First-principles data

- a Se vacancy with added 2 H near the interface of amorphous HfO2 on monolayer WSe2, 1.6 Å into the monolayer WSe2 from interface 1: HISS (remark: one site in one model; one charge is only metastable; the same calculation in HSE06 missed its lab check) transition level above valence band of monolayer WSe2 (-1/-2) 1.88 eV, transition level above valence band of monolayer WSe2 (-3/-4) 2.41 eV